Relaxed structures from a DFT study of these cases:
- the reaction Li* + F* + H2O(g) → Li(OH)* + HF(g) at a top Li atom (originally bonded to 5 F) on LiF(100)
- the reaction Li(OH)* → Li vacancy + Li(OH)(g) at a top Li atom (originally bonded to 5 F) on LiF(100)
- the reaction Li* + F* → Li vacancy + LiF(g) at a top Li atom (originally bonded to 5 F) on LiF(100)
- the reaction Li* + F* + H2O(g) → Li vacancy + Li(OH)(g) + HF(g) at a top Li atom (originally bonded to 5 F) on LiF(100)
- the etch reaction LiF(s) + H2O(g) → Li(OH)(g) + HF(g) of bulk LiF (Fm-3m)
- a top Li atom (originally bonded to 5 F) carrying 1 OH (the surface has 1 F fewer) on LiF(100)

They can include metastable forms and reference structures, such as a clean host or a free molecule. Learned potentials proposed many of the starting structures, and made any amorphous part.

A slab (74 F, 1 H, 75 Li and 1 O atoms), relaxed in r2SCAN+rVV10 with the first 60 atoms held:
151
Lattice="11.5842 0 0 -5.4514 10.2214 0 0 0 27.5" pbc="T T F"
F 0 0 6
F 2.726 0.682 6
F 5.452 1.363 6
F 8.177 2.044 6
F -0.681 2.726 6
F 2.045 3.407 6
F 4.77 4.088 6
F 7.496 4.77 6
F -1.363 5.451 6
F 1.363 6.133 6
F 4.089 6.814 6
F 6.814 7.496 6
F -2.044 8.177 6
F 0.682 8.859 6
F 3.407 9.54 6
Li 7.155 0.34 6.057
Li 9.881 1.022 6.057
Li 1.022 1.703 6.057
Li 3.748 2.385 6.057
Li 6.473 3.066 6.057
Li 9.199 3.748 6.058
Li 0.341 4.429 6.057
Li 3.066 5.111 6.057
Li 5.792 5.792 6.057
Li -3.066 6.473 6.057
Li -0.341 7.155 6.058
Li 2.385 7.836 6.057
Li 5.111 8.518 6.057
Li -3.748 9.199 6.057
Li -1.022 9.881 6.058
Li 0 0 7.998
F 7.155 0.341 8.009
Li 2.725 0.681 7.998
F 9.881 1.022 8.008
Li 5.451 1.363 7.999
F 1.023 1.704 8.008
Li 8.177 2.044 7.998
F 3.748 2.385 8.009
Li -0.682 2.725 7.998
F 6.474 3.067 8.008
Li 2.044 3.407 7.998
F 9.2 3.748 8.008
Li 4.77 4.088 7.998
F 0.341 4.429 8.008
Li 7.495 4.77 7.998
F 3.067 5.111 8.009
Li -1.363 5.451 7.998
F 5.793 5.792 8.008
Li 1.363 6.133 7.998
F -3.066 6.474 8.008
Li 4.088 6.814 7.998
F -0.34 7.155 8.008
Li 6.814 7.495 7.998
F 2.385 7.837 8.009
Li -2.045 8.177 7.998
F 5.111 8.518 8.008
Li 0.681 8.858 7.998
F -3.747 9.199 8.008
Li 3.407 9.54 7.998
F -1.022 9.881 8.008
Li 7.155 0.342 9.993
F 2.726 0.682 9.991
Li 9.882 1.023 9.993
F 5.452 1.364 9.991
Li 1.022 1.703 9.994
F 8.178 2.044 9.991
Li 3.748 2.384 9.993
F -0.68 2.725 9.991
Li 6.473 3.067 9.993
F 2.047 3.41 9.995
Li 9.199 3.748 9.992
F 4.769 4.092 9.997
Li 0.341 4.429 9.993
F 7.492 4.772 9.995
Li 3.066 5.11 9.996
F -1.362 5.451 9.991
Li 5.792 5.793 9.995
F 1.367 6.133 9.997
Li -3.067 6.474 9.993
F 4.089 6.814 9.997
Li -0.34 7.154 9.992
F 6.811 7.495 9.996
Li 2.385 7.837 9.995
F -2.045 8.178 9.991
Li 5.111 8.519 9.995
F 0.684 8.857 9.995
Li -3.747 9.2 9.993
F 3.408 9.537 9.997
Li -1.022 9.881 9.993
F 6.131 10.219 9.996
Li 0.001 0.001 11.992
F 7.154 0.341 11.972
Li 2.726 0.682 11.987
F 9.883 1.025 11.974
Li 5.452 1.36 11.987
F 1.022 1.704 11.977
Li 8.177 2.047 11.986
F 3.745 2.382 11.974
Li -0.682 2.726 11.987
F 6.475 3.066 11.972
Li 2.042 3.404 11.991
F 9.198 3.749 11.973
Li 4.77 4.082 11.998
F 0.34 4.426 11.973
Li 7.495 4.77 11.99
F 3.074 5.122 11.994
Li -1.365 5.45 11.985
F 5.779 5.8 11.993
Li 1.356 6.131 11.997
F -3.065 6.473 11.971
Li 4.089 6.814 11.982
F -0.34 7.156 11.971
Li 6.821 7.499 11.999
F 2.399 7.828 11.993
Li -2.042 8.178 11.986
F 5.104 8.507 11.994
Li 0.682 8.858 11.99
F -3.746 9.203 11.974
Li 3.407 9.547 11.997
F -1.021 9.88 11.973
Li 7.157 0.346 13.925
Li 9.875 1.033 13.927
Li 1.023 1.703 13.928
Li 3.753 2.377 13.926
Li 6.472 3.061 13.925
Li 9.194 3.753 13.926
Li 0.331 4.429 13.926
Li 3.06 5.098 13.932
Li 5.803 5.787 13.931
Li -3.06 6.478 13.924
Li -0.344 7.152 13.925
Li 2.375 7.841 13.93
Li 5.117 8.532 13.932
Li -3.739 9.2 13.926
Li -1.017 9.877 13.925
F 0.004 0.005 13.989
F 2.729 0.68 13.988
F 5.455 1.35 13.984
F 8.173 2.058 13.984
F -0.685 2.728 13.987
F 2.041 3.402 13.99
F 4.779 4.045 13.983
F 7.494 4.772 13.987
F -1.376 5.449 13.985
F 1.32 6.12 13.982
F 6.858 7.509 13.983
F -2.03 8.18 13.984
F 0.684 8.857 13.986
F 3.398 9.585 13.982
O 4.088 6.815 14.257
H 4.087 6.814 15.219

A molecule (1 H, 1 Li and 1 O atoms), relaxed in r2SCAN+rVV10:
3
pbc="F F F"
Li 0.333 -0.857 1.019
O -0.051 0.132 -0.157
H -0.281 0.725 -0.862
